Computed values

4H-silicon carbide, Mg dopant on a Si site adjacent to the C self-interstitial (Mg_Si–C_i), polytype 4H, total charge Q = -1, local symmetry Cs | r2SCAN meta-GGA | C-C bond distance at the defect site: 1.278 Å | net spin magnetic moment: 1 μ_B